AgNb3S6 [P63/mcm]; r²SCAN; G 27 GPa; Young's modulus 72 GPa
C3Ca2 [I-43d, No. 220]; r²SCAN; G 40 GPa; Young's modulus 101 GPa
MoSb2O6(SO4)2 [R-3]; r2SCAN+rVV10; G 47 GPa; Young's modulus 107 GPa
Al2MgN4Si [Pmn2_1, No. 31]; r2SCAN+rVV10; G 122 GPa; Young's modulus 305 GPa